First-principles data

* an O vacancy near the interface of monoclinic HfO2(001) on amorphous SiO2, 2.2 Å into the amorphous SiO2 from interface 1, total charge 0, reaction: among the atoms of Si-Si + HCl, a step that breaks Si-Si and Cl-H and forms Hf-Cl, Hf-O, Si-Cl, Si-O and Si-H: HSE06 + transition-state theory with a kT/h prefactor (remark: one path at one site in one model; a more direct path may be much lower; HSE06 and r2SCAN have different tops; r2SCAN's zero-point terms may not suit the hybrids; not checked against measurements) log10 k_f (k_f in s⁻¹, ZPE-corrected) at 125 °C 1.3, log10 k_f (k_f in s⁻¹, ZPE-corrected) at 400 °C 6.3, log10 of the ZPE-corrected reverse rate constant in s⁻¹ at 125 °C -25.5, log10 of the ZPE-corrected reverse rate constant in s⁻¹ at 400 °C -9.6